DFT results

With PET-OMat-S (machine-learned potential), we obtain for Si3Ge2Sn in I-4m2, No. 119 an arithmetic mean of the Voigt and Reuss shear moduli of 39.96 GPa, a VRH Young's modulus of 99.38 GPa, an elastic constant C11 of 123.8 GPa, an elastic constant C12 of 24.96 GPa, an elastic constant C13 of 45.41 GPa and an elastic constant C33 of 102.1 GPa. With DFT-r2SCAN, we obtain for Ti2V3C4 in C2/m, No. 12 (pressure: 12 GPa) a longest C bond length in the first coordination shell of 2.109 Å and a relative volume variation of -4.499 %.